Simulation summary

a free-standing (100) film of 6 cation layers cut from polar orthorhombic (Pca21) ZrO2, polar axis c, 1×2 cell, bare, doped with 1 Ta for Zr and 1 N for O per 51 Å² cell, dopants in the second cation layer by r2SCAN+rVV10 (remark: this method missed its lab check; the doped film is only metastable; the doped film is only metastable with the dopants in the middle) => segregation energy from the film center, negative if favorable -0.152 eV per Ta